First-principles data

crystal; system; method; remark; result
the gas-phase dissociation NEtMe2 → (CH3)2NCHCH3 + H; parent molecule: ethyldimethylamine; CCSD(T)//ωB97X-D3(BJ); not checked against measurements; dissociation energy at 0 K 3.90 eV
OH⁻ attack in aqueous solution that breaks the Si–Si bond of SiH(OH)-Si on a (100)-type edge of a ten-atom silicon cage passivated with hydrogen; 3 further explicit waters, etchant at 1 mol/L, associative path; ωB97M-V/SMD//B3LYP-D4; this method missed its lab check; "reactant complex (RC) electronic energy relative to infinitely separated reactants -85.3 kJ mol⁻¹; electronic energy of TS1 (Si–O bond formation and H transfer) relative to the separated reactants -37.2 kJ mol⁻¹; electronic energy change from the separated reactants to the first intermediate (adduct) -76.3 kJ mol⁻¹; electronic energy of TS2 (Si–Si bond cleavage) relative to separated reactants -61.3 kJ mol⁻¹; electronic energy ΔE of intermediate 2 (after bond scission, with a new group bound to the centre) referenced to the free reactants -98.8 kJ mol⁻¹; E_elec(TS3, H transfer) − ΣE_elec(isolated reactants) -69.2 kJ mol⁻¹"
the reaction Ti(CH3CH(CH2)CH3)(N(CH3)2)2Cl* → Ti(N(CH3)2)2Cl* + CH3CH(CH2)CH3* on Al-terminated γ-TiAl(110); -; rev-vdW-DF2; the program warned about an electronic state; "dTS(Ti-C), breaking bond 4.01 angstrom; ν‡ (magnitude of the imaginary frequency, fixed slab) 22 cm^-1; Q_ads^TS (Bader, net) -1.96 e; ZPE correction to Ea,fwd -0.06 eV"
gas-phase dissociative attachment (e + V(NH₂)₂ → NH₂⁻ + V(NH₂)); -; CCSD(T)//ωB97X-D3(BJ); not checked against measurements; 0 K thermochemical threshold energy 3.18 eV
Mg and Si co-doped wurtzite GaN (12.5% and 12.5% of cation sites, respectively); stress-free, one quasi-random Ga36Mg6Si6N48 cell; GGA-PBEsol; the same calculation in r2SCAN+rVV10 missed its lab check; "ε∞ (E ⊥ c) 5.57; electronic dielectric constant along [0001] 5.78"
InGaZnO₄ quenched into the amorphous state at 3 K ps⁻¹; "O atom (neighbours Zn at 1.91 Å (which has 4 O), Zn at 1.93 Å (4 O), In at 2.12 Å (5 O); H at 2.28 Å; 2.28 Å from the defect) at interstitial H (charge 0; as H on metal; nearest metals Zn at 1.7 Å, In at 2.4 Å, Ga at 2.5 Å, Ga at 2.6 Å and In at 3.0 Å)"; HSE06 on r2SCAN geometries; "a learned potential made the glass; this form is never the stable one in HSE06"; "Ns↑ − Ns↓ in the atom's PAW sphere 0.006 electrons; on-site p spin magnetisation within the PAW radius 0.173 electrons"
bare W(110); "reaction Ru(EtCp)2 → Ru(EtCp)* + EtCp* (Ru(EtCp)2 = bis(ethylcyclopentadienyl)ruthenium) at a full inhibitor layer of trimethoxy(propyl)silane (bound by Si(nPr)(OMe)3 → SiC5H13O2* + CH2O* + ½ H2; 2.0 per nm²), 1.48 nm² cell"; r2SCAN+rVV10; "not checked against measurements; a structure isn't fully relaxed; from a constrained structure, not a true saddle; includes a rearrangement of the surface; the inhibitors move aside, over an unknown barrier"; "ΔETS (vs. separated reactants) 3.40 eV; energy barrier with respect to the adsorbed state 4.43 eV; transition-state destabilization by the inhibitor (positive if raised), inhibited minus uninhibited surface at their respective best sites 6.82 eV"
reaction TaF(NH₂)(g) + e⁻ → TaF(g) + NH₂⁺(g) + 2e⁻; -; r2SCAN-D4//ωB97X-D3(BJ); "not checked against measurements; a ground state's spin is unsure"; 0 K thermochemical threshold energy 15.83 eV
amorphous Ga2O3; "Ga atom (neighbours O at 1.87, 1.89, 1.89, 1.91 and 2.16 Å; nearest metal Ga at 2.80 Å; 4.59 Å from the defect) at an O vacancy (charge +1; the missing O was bonded to 3 Ga; nearest metals Ga at 1.7 Å, Ga at 2.3 Å, Ga at 3.1 Å, Ga at 3.3 Å and Ga at 3.6 Å)"; HSE06 on r2SCAN geometries; "a learned potential made the glass; this form is never the stable one in HSE06"; "Ns↑ − Ns↓ in the atom's PAW sphere 0.002 electrons; on-site p spin magnetisation within the PAW radius 0.002 electrons; local d spin magnetization in the PAW sphere 0.001 electrons"
*Ta(NH)Cl₃ → *Ta(HCl)NCl₂ on ε-TaN(101̄1) (N-terminated); -; RPBE//rev-vdW-DF2; no saddle, and the path may rise further; forward barrier on the proposed reaction coordinate, measured from the adsorbed reactant 2.13 eV
O atom loss from gaseous CoOF₂ to form CoF₂; -; r2SCAN-D4//ωB97X-D3(BJ); not checked against measurements; dissociation energy at 0 K 3.02 eV
NH₃* on Co/Si-terminated CoSi(100); 1.17 nm² cell; harmonic free energies on rev-vdW-DF2; "not checked against measurements; rough, and ignores reactions"; "equilibrium surface coverage at 200 °C under 10 Pa of NH₃ 0.9 per nm²; equilibrium surface coverage at 300 °C under 10 Pa of NH₃ 0.0 per nm²; equilibrium surface coverage at 400 °C under 10 Pa of NH₃ 0.0 per nm²"
additional Cu atom in F-doped silica glass (SiOF) with 7% F; charge 0, mean over cells; r2SCAN+rVV10 on r2SCAN geometries; "not checked against measurements; the glass is a bond-switching model"; effective migration barrier over 10 Å, measured from the lowest site 0.38 eV
bare (0001) surface of α-Al₂O₃; reaction MoCl5 → MoCl4* + Cl* (dissociative adsorption), 1.37 nm² cell; HSE06-D3(BJ)//r2SCAN+rVV10; "r2SCAN+rVV10 missed its lab check on barriers; a lower path may exist; the saddle covers only part of the step"; "activation energy from the start of the reaction path 0.30 eV; relative energy of the transition state (zero = separated reactants) -2.95 eV"
gaseous tin tetraiodide (SnI4); Sn atom (bonded to 4 I), isolated molecule; RPBE ΔSCF on r2SCAN+rVV10 geometries; -; core-level Sn 3d5/2 binding-energy shift (relative to Sn bonded to 4 C in gaseous SnMe4) 2.42 eV
amorphous In-Ga-Zn-O (In:Ga:Zn = 1:4:1); "O atom (neighbours Ga at 1.84 Å (which has 5 O), Ga at 2.09 Å (4 O), Ga at 2.21 Å (6 O), In at 2.27 Å (5 O); 2.27 Å from the defect) at an O vacancy (charge +1; the missing O was bonded to 3 Ga; nearest metals Ga at 1.8 Å, Ga at 2.0 Å, Ga at 2.2 Å, Ga at 3.1 Å and Zn at 3.1 Å)"; HSE06 on r2SCAN geometries; "not checked against measurements; a learned potential made the glass; it may ionize in a larger cell; this form is never the stable one in HSE06"; "¹⁷O Fermi contact term -101 MHz; smallest-magnitude principal value of the ¹⁷O hyperfine tensor -88.0 MHz; ¹⁷O hyperfine coupling Ayy (intermediate-magnitude principal value) -88.0 MHz; principal ¹⁷O HFCC (largest in magnitude) -125 MHz"